DFT results

The reaction MoCl5 → MoCl4* + Cl* at a full inhibitor layer of acetylacetone (enol) (bound by Hacac → C5H7O2* + ½ H2; 2.5 per nm²) on bare Ru(0001) (1.57 nm² cell) was studied in r2SCAN+rVV10 (remark: not checked against measurements; from a constrained structure, not a true saddle; the inhibitors move aside, over an unknown barrier; the top may be a constrained point on the way into the layer), where its transition-state energy relative to the separated reactants equals -1.48 eV and its transition-state energy difference between the inhibited and uninhibited surfaces (inhibited − uninhibited, each at its best site) equals 4.34 eV.